When TiW [Cmmm] (+3.6% uniaxial strain along [001], other dimensions held) is calculated with PET-MAD-S 1.6 (machine-learned potential), the lowest Γ-point phonon frequency excluding acoustic modes (imaginary reported as negative) is 132.4 cm⁻¹. We ran r2SCAN meta-GGA on Ba2SrWO6 [R-3, #148] and found that its average electron effective mass is 0.85 m₀. We ran r2SCAN meta-GGA on KSrHfBiO6 [F-43m, #216] (biaxially strained by +2.25% in the (001) plane, cell otherwise fixed) (remark: doubtful) and found that its directional harmonic mean hole mass ⟨1/m_h*⟩⁻¹ is 1.411 m₀. When TiTaO4 [I-4m2, #119] (-1.5% uniaxial deformation along [100]) is calculated with SevenNet-0 (machine-learned potential), the E_strain is 0.879 meV atom⁻¹ and the stress along the uniaxial loading direction (positive for tension) is -1.603 GPa. We ran MACE-MPA-0 (machine-learned potential) on ordered NiGe0.5Si0.5 [P2_1/m, #11] ((100)-plane biaxial strain: +1.6%) and found that its E_strain is 3.386 meV atom⁻¹ and its average of the two in-plane principal stresses (tension taken as positive) is 2.604 GPa. When ordered SrSnSe1.5Te1.5 [Cm, #8] is calculated with DFT (PBEsol), the ΔE_f is -0.78 eV per atom. When CdB2HfO6 [R-3] is calculated with MACE-MPA-0 (machine-learned potential), the bulk modulus B_0 is 125 GPa. When Zn2SnO4 [Pbam, #55] ((001)-plane biaxial strain: -0.5%) is calculated with DFT (PBE), the theoretical electronic band gap is 1.14 eV. We ran PET-OMat-S (machine-learned potential) on Ta2TiSi6 [C222, #21] and found that its atomic volume is 14.5 Å3/atom. When Ni3Cu4 [C2/m, #12] (+1% uniaxial deformation along [010]) is calculated with PET-OMat-S (machine-learned potential), the E_strain is 0.609 meV atom⁻¹ and the stress along the uniaxial loading direction (positive for tension) is 1.666 GPa. We ran PBE+U on GdNiZn2Al2 [Cmcm, #63] and found that its magnetic moment is 1.20 Bohr magnetons per atom. When Ni3Pd3Sb2 [I-4m2] is calculated with MACE-MPA-0 (machine-learned potential), the lowest Γ-point phonon frequency excluding acoustic modes (imaginary reported as negative) is 55.51 cm⁻¹. We ran AM05 on WC-type VN [P-6m2] (remark: doubtful: it includes the strain energy of another functional's geometry) and found that its ΔE_f is -1.31 eV per atom. In the lab, VN (cubic, Fm-3m) shows a formation enthalpy of -217.1 kJ/mol (298 K). We ran rVV10 on hexagonal CdS and found that its average electron effective mass is 0.10 m₀. As measured, it has an electron mass of 0.21 m_e (wurtzite, 300 K). We ran SevenNet-l3i5 (machine-learned potential) on rock-salt LuN and found that its isotropic aggregate V_P is 5.454 km/s, its polycrystalline transverse sound velocity is 3.296 km/s and its elastic Debye temperature θ_D is 456.2 K. We ran PET-MAD-S 1.6 (machine-learned potential) on AuSbAsI [R3m, #160] and found that its elastic constant C11 is 41.60 GPa, its elastic constant C12 is 19.50 GPa, its elastic constant C13 is 12.13 GPa, its elastic constant C33 is 35.46 GPa and its elastic constant C44 is -2.64 GPa. We ran SevenNet-0 (machine-learned potential) on ordered RuGe0.25Si0.75 [R3, #146] and found that its bulk modulus B_0 is 46 GPa. When SbB3N4 [Amm2, #38] is calculated with rVV10, the ΔE_f is -0.10 eV per atom. We ran DFT (PBE) on HfMoN2 [P-6m2, #187] and found that its lowest Γ-point phonon frequency excluding acoustic modes (imaginary reported as negative) is 147.6 cm⁻¹. When PdNiGe2 [P2_1/m, #11] (-1.5% uniaxial deformation along [010]) is calculated with DFT (PBEsol), the longest center-to-vertex distance in the Pd coordination polyhedron is 2.903 Å and the ⟨ε_⊥⟩ is 0.623 %. When Mn3InN [Pm-3m, #221] is calculated with DFT (PBEsol), the ΔE_f is -0.25 eV per atom. When YBiSbO4Br [I4/mmm, #139] (biaxially strained by +1.5% in the (001) plane, cell otherwise fixed) is calculated with HSE06@PBE, the theoretical smallest direct gap is 2.513 eV. When tetragonal perovskite BaTiO3 (+1% uniaxial deformation along [100]) is calculated with DFT (PBE) (remark: doubtful), the directional harmonic mean hole mass ⟨1/m_h*⟩⁻¹ is 1.268 m₀. We ran PBE+U on SrVCr2O7 [Pmmn, #59] and found that its largest local spin magnetic moment μ_spin is 2.120 μ_B.